Calculated properties

r2SCAN+rVV10//rev-vdW-DF2 gives the reaction Ir(hfac)(CO)2(g) + 10 H2O(g) → Ir(s) + 7 CO2(g) + 15/2 H2(g) + 6 HF(g) (hfac: hexafluoroacetylacetonate) (remark: this method missed its lab check, putting depositions too far uphill) an electronic energy of reaction of 0.75 eV, a ΔG_rxn (200 °C, each gas at 1 bar) of -6.39 eV, a ΔG_rxn (300 °C, each gas at 1 bar) of -7.54 eV and a ΔG_rxn (400 °C, each gas at 1 bar) of -8.73 eV.

hybrid DFT (HSE06) predicts that a complex of an As-on-Si substitution and a S-on-O substitution in quartz (SiO₂) (P3₂21) (lowest formation energy configuration for each q) (remark: not checked against measurements) has a lowest principal value of the force dipole tensor at defect charge q = -1, Fermi level at the top of the valence band (positive when it dilates the crystal) of 1.2 eV, an elastic dipole P_mid (intermediate eigenvalue, positive for outward expansion of the crystal), charge -1, E_F = VBM of 4.9 eV and a P_max(q = -1, E_F = E_VBM), largest eigenvalue of the elastic dipole tensor (positive = expansion) of 12.6 eV.

hybrid DFT (HSE06) predicts that a complex of a Si-on-Al substitution and the H interstitial in α-Al₂O₃ (overall spin moment 1 μB when the defect charge is +1, 0 μB when it is 0, metastable arrangement when it is +1) (remark: one charge is never the lowest (negative U); such values missed their lab check) has an E(q = +1, R_eq of q = 0) − E(q = +1, R_eq of q = +1) of 2.22 eV, a Huang–Rhys factor for lattice relaxation after the charge-state change 0 → +1, evaluated in charge state +1 of 24, an effective phonon energy ħΩ in charge state +1, along the +1/0 configuration coordinate of 90 meV, an E(q = 0, R_eq of q = +1) − E(q = 0, R_eq of q = 0) of 2.80 eV, a Huang–Rhys factor for lattice relaxation after the charge-state change +1 → 0, evaluated in charge state 0 of 34 and an effective phonon energy ħΩ in charge state 0, along the +1/0 configuration coordinate of 79 meV.

r2SCAN+rVV10 gives the band of the bend of OH bonded to two Zn (mixed with the bend of OH bonded to Ga; the higher in wavenumber of 2 such; one mode per cell) at the reacting site before the step O-H* + O-SiH2(NEt2)* → (O)2SiH2* + HNEt2 (earlier: SiH2(NEt2)2 binds at O-H and loses NEt2 as HNEt2) on amorphous InGaZnO4 with 6.9 OH per nm² (1.2 nm² cell) (remark: not checked against measurements; one small patch, and a learned potential made the glass) an infrared band strength per cell for out-of-plane polarisation of 4.4 km/mol.

PBEsol on rescaled r2SCAN geometries gives the Cl interstitial in RuTi (Pm3̄m) (in equilibrium with HCl and H₂ at 1 bar each, compound phases excluded) (remark: not checked against measurements) a log10 of the equilibrium concentration of dissolved Cl in atoms per host atom at 100 °C of -82.7, a log10 of the equilibrium concentration of dissolved Cl in atoms per host atom at 400 °C of -48.2 and a log10 of the equilibrium concentration of dissolved Cl in atoms per host atom at 800 °C of -32.1.

r2SCAN+rVV10 gives one N2 molecule in amorphous Sc₂O₃ network (remark: not checked against measurements; a learned potential made the glass; for the intact gas, which may also react with the glass; in some cells a lower path may be missing, or the gas is partly an ion, which semilocal DFT favours, or one of the path's saddles is unconfirmed, so the barrier may be too low) an energy barrier for permeation from the gas phase to the highest saddle point on the most favourable path through the glass, median across 5 simulation cells of 4.13 eV, a gas permeation activation barrier with zero-point vibrational energy (free gas to the highest point on the easiest path through the amorphous matrix, median for 5 cells) of 4.19 eV, a median migration energy E_m of 5 model cells (deepest site to the peak of the lowest-barrier path across the glass) of 2.89 eV and a diffusion activation barrier E_D with zero-point vibrational energy (deepest well to the highest point on the easiest path through the amorphous matrix, median for 5 cells) of 2.87 eV.

DFT (r2SCAN) predicts that a single H trapped at an O vacancy in amorphous In–Sb–O with an In:Sb cation ratio of 5:1 (mean over sites, E_F = E_CBM, vs. ½O₂ and ½H₂) (remark: a learned potential made the glass; not checked against measurements; some of its traps are shallow in r2SCAN, and may ionise in a larger cell) has an E^f (q = -1) of 4.57 eV.

r2SCAN molecular dynamics gives the recoil ejection of GeCl from the surface of Si₀.₅Ge₀.₅(100)-(2×1):H, one H per dimer atom, with an Cl areal density of 4.9 nm⁻² replacing H (kick along the outward normal to the group GeCl as a whole, which has 2 Ge-Si and 1 Ge-Ge bonds to the surface and whose Ge lies 2.10 Å below the highest atom, 1.22 nm² cell at 0 K, one trajectory after a recoil of 7.221 eV) an attractive force drawing GeCl back to the surface after 185.59 fs of 0.59 eV/Å.

r2SCAN+rVV10//rev-vdW-DF2 predicts that the sublimation 1/4 Mg4(OiPr)4(Me)4(s) → MgC4H10O(g) (molecular crystal, sp. gr. P2/c, Z(primitive) = 2) (remark: the same calculation in rev-vdW-DF2 missed its lab check on differences between like compounds) has an E_sub (no ZPE or thermal corrections) of 249.1 kJ mol⁻¹ and a heat of sublimation at 298 K of 243.8 kJ mol⁻¹.

r2SCAN+rVV10 gives tetragonal (P42/nmc) Hf0.75Zr0.25O2 with Ga on 12.5% of the cation sites and compensating vacancies on 3.12% of the O sites (stress-free, one quasi-random Hf21Zr7Ga4O62 cell) (remark: the tetragonal cell is distorted, and is tetragonal only on average) a crystal volume per cation-sublattice site of 32.71 Å3.

DFT (r2SCAN) predicts that an O atom (bonded to 1 Ga and 2 Zn; 3.02 Å from the defect) at an O vacancy holding one H (charge -1; as H on metal; the missing O was bonded to 4 Zn; nearest metals Zn at 1.6 Å, Zn at 1.7 Å, Zn at 1.7 Å, Zn at 2.2 Å and Zn at 3.5 Å) in a-GaZnO (Ga:Zn = 1:5) (remark: not checked against measurements; a learned potential made the glass; metals trap two of the electrons, and in HSE06 such forms are almost never as stable as charge +1; without the cell's charged background, about 0.2 eV higher per unit of positive charge; with the core hole its sign may differ) has an initial-state O 1s core-level shift (CLS) from the mean O binding energy in the defect-free film of -0.11 eV and an initial-state O 1s core-level shift (CLS) from the same atom's binding energy in the pristine structure of 0.01 eV.

r2SCAN+rVV10 + spin-orbit coupling gives two adjacent substitutional O atoms on Te sites within the same Te layer of suspended single-layer 2H-MoTe₂ (remark: such values missed their lab check) an acceptor level (0/-) above E_v of 1.14 eV, an acceptor level (0/-) below E_c of -0.10 eV, a vacuum-referenced (0/-1) charge transition level of -3.81 eV, a double acceptor level (-/2-) above E_v of 1.68 eV, a double acceptor level (-/2-) below E_c of -0.65 eV and a vacuum-referenced (-1/-2) charge transition level of -3.26 eV.

DFT (r2SCAN) predicts that an O atom (bonded to 4 Zn; 2.65 Å from the defect) at an O vacancy (charge +2; the missing O was bonded to 2 In and 2 Zn; nearest metals In at 2.4 Å, In at 2.4 Å, Zn at 2.5 Å, Zn at 2.5 Å and Zn at 2.8 Å) in a-InZnO (In:Zn = 1:2) (remark: such values missed their lab check; a learned potential made the glass; includes a lasting rearrangement of the glass) has a ¹⁷O quadrupolar coupling constant C_Q of -1.43 MHz and an EFG asymmetry parameter η of 0.76.

ωB97M-V/C-PCM//B3LYP-D4 predicts that the aqueous cleavage of the Si-N bond of Si(NHSiH3)2(NH2)-NHSiH3 (a cluster model of silicon nitride) by HF2⁻ (3 further explicit waters, etchant at 1 mol/L, associative path) (remark: this method missed its lab check; probably overstates the barrier, as another protonated group would leave first; ωB97M-V's Si-N barriers are far below those from measured etch rates) has a common logarithm of the transition-state theory (TST) rate per bond per second in 1 molar etchant at 25 °C of -0.2.

PBEsol on HSE06 geometries gives N on O's site next to Si on La's site in hexagonal La2O3 (P-3m1) (charge -1, spin 1/2, on the O site with 4 La at a mean 2.39 Å, about C1 symmetry, nucleus: La with 7 O at 2.40 to 2.91 Å, 3.81 Å from the atom with the most spin) (remark: this charge is never the stable one; the cell is far too small for this state; the isotropic part lacks core polarization) an A_iso(¹³⁹La) of 35.6 MHz and an anisotropic ¹³⁹La hyperfine coupling constant b (A∥ = a + 2b) of 10.2 MHz.

PBEsol on HSE06 geometries gives a complex of an In-on-Hf substitution and a Si-on-Hf substitution in monoclinic HfO₂ (P2₁/c) (charge 0, spin 1/2, about C1 symmetry, nucleus: Hf with 7 O at 2.02 to 2.33 Å, 3.54 Å from the atom with the most spin) (remark: a lower, rearranged state exists; the isotropic part lacks core polarization) a Hf-177 isotropic HFCC of -9.36 MHz and a ¹⁷⁷Hf dipolar HFC A_dip (A∥ = A_iso + 2A_dip) of 0.68 MHz.

HSE06 ΔSCF on r2SCAN+rVV10 geometries predicts that a surface O atom (bonded to 2 Ga, and to Hf of the adsorbate; 0.1 Å below the adsorbate-free surface's top heavy atom; one of 2 alike) beside reacted HfCl4 (split into Cl3Hf (on Ga and O) and Cl (on Ga)) on clean β-Ga₂O₃(010) surface (adsorbate coverage of 0.73 per nm²) (remark: its lab check passed, but had no case like this; the surface is metastable, as it has a lower form; other products may be lower) has an O 1s core ionization energy (relative to the vacuum level of the surface with no adsorbate, calibrated using one experimental peak) of 536.01 eV and an O 1s BE shift from the substrate signal of -0.28 eV.

DFT (r2SCAN) predicts that nitrogen segregated at the Cu(111)∥Al-terminated wz-AlN(0001) coincidence interface (one solute atom per 0.72 nm², with AlN strained -2.2% and -2.2% to fit a 13:9 surface-cell match at 13.9° rotation) (remark: not checked against measurements; an idealized interface, with no sites tried inside the AlN; the conductor would break within itself first) has an E_FS^seg, bulk Cu interstitial site to Cu fracture surface (negative if bound) of -0.66 eV.

DFT (r2SCAN) predicts that AlSb (F-43m) (in shear on (111) along [11-2], other stresses relaxed) has a strain normal to the shear plane at 42% shear strain of -3.0 % and a strain normal to the shear plane at 45.5% shear strain of -3.8 %.

RPBE on r2SCAN geometries gives migration of the Fe interstitial in HfN (Fm3̄m) (remark: not checked against measurements) an activation energy for migration in three dimensions of 0.20 eV, a formation energy of the highest transition state for Fe migration, referenced to bulk Fe of 7.06 eV, a true interstitial energy above the ground-state configuration on a host lattice site of 0.05 eV and a migration barrier for purely interstitial diffusion, without occupying a host lattice site of 0.15 eV.

HSE06-D3(BJ) on r2SCAN+rVV10 geometries predicts that a bilayer of GaSe-type GaInS2 (S-In-Ga-S from the bottom) on SnS2 sliding from AbC AccA to AbC BaaB stacking (stacking written from the bottom layer up, anion sites capitalized, lattice mismatch fully accommodated by strain) (remark: not checked against measurements) has a change in the electrostatic potential offset (upper vacuum plateau minus lower) of -15.4 mV and a switchable P_2D (half the absolute change in vertical dipole per area) of 0.068 pC/m.

r2SCAN+rVV10 gives the reaction 1/2 H2(g) → H(surface) on rearranged, otherwise bare β-Si₃N₄(0001) slab with H adatoms at an areal density of 12.0 nm⁻² (1.50 nm² surface cell) (remark: not checked against measurements; a rebuilt layer, which a real surface needn't reach; its edge-sharing tetrahedra may be unusually reactive) a mean differential reaction energy over the range from zero to this coverage of -1.30 eV and a mean energy change of the reaction on going from 9.3 nm⁻² to this coverage of -1.32 eV.

harmonic transition-state theory on rev-vdW-DF2 predicts that Si₂H₆* → 2 SiH₃* on Si-terminated NbSi₂(101̄2) with 7.8 CH₃O/nm² preadsorbed (surface cell area 1.53 nm²) (remark: this method missed its lab check on clean surfaces' barriers; the surface itself rearranges; an adsorbed state may be short-lived; it may split as it lands; the barrier may be too low, as DFT didn't follow the whole path) has a decadic logarithm of the forward rate coefficient in s⁻¹ at 200 °C of -20.1, a decadic logarithm of the forward rate coefficient in s⁻¹ at 300 °C of -14.7 and a decadic logarithm of the forward rate coefficient in s⁻¹ at 400 °C of -10.9.

CCSD(T)//ωB97X-D3(BJ) predicts that the gas-phase dissociative electron attachment e⁻ + AlMe2(StBu) → AlMe2⁻ + StBu (remark: not checked against measurements) has a 0 K thermochemical limit for the reaction of 3.04 eV.